| crystal | space group | functional | result |
|---|---|---|---|
| Ca4Rh7Bi6 | Im-3m | r²SCAN | unsigned quadrupole coupling constant (QCC) of Bi 136 MHz; position of the highest-frequency peak in the bismuth NQR spectrum 22.7 MHz |
| ScZr2Rh9 | P4/mmm | r²SCAN | number of electrons in occupied 3d states per Sc atom 1.8; band center ε_3d − E_F of occupied Sc states -2.49 eV; number of electrons in occupied 4d states per Zr atom 2.9; band center ε_4d − E_F of occupied Zr states -2.97 eV; number of electrons in occupied 4d states per Rh atom 8.3; band center ε_4d − E_F of occupied Rh states -2.59 eV |